Computed values

## SrIrO₆I in P312
HSE06 results
computed electronic band gap: 2.73 eV